Compound & Space group & Case & Theory & Remark & Result \\
\hline
Sc$_{2}$Cl$_{2}$I$_{3}$Br & P1 & - & PET-MAD-S 1.6+D3(BJ) (machine-learned potential) & - & bulk modulus B$_{0}$ 12 GPa \\
CdSnPAs & I2$_{1}$2$_{1}$2$_{1}$ & - & PBEsol+D3(BJ) & - & atomic volume 26 Å³/atom \\
LiHfNO & Pmmn & - & PBEsol & without LO-TO splitting & top zone-centre optical mode 626 cm⁻¹ \\
Mg$_{2}$Cd$_{2}$HgSeTe$_{4}$ & Cm & -2% biaxial strain in the (010) plane & r2SCAN & - & calculated E$_{gap}$ 1.2 eV \\
AgCuZn$_{2}$ & P4/mmm & - & HSE06 & - & DOS within ~0.2 eV of E$_{F}$ 0.197 states/eV per atom; average Fermi velocity 13.92 10⁵ m/s \\
CaBe$_{2}$PAs & I4mm & - & PET-OMAD-S (machine-learned potential) & - & heat of formation -0.6 eV atom⁻¹ \\
Li2Al2SeS3 & C2 & - & PBEsol & - & Debye temperature Θ$_{D}$ from the average sound velocity 347.8 K \\
Nb$_{2}$VAu & Ama2 & - & SevenNet-0 (machine-learned potential) & - & bulk modulus B$_{0}$ 180 GPa \\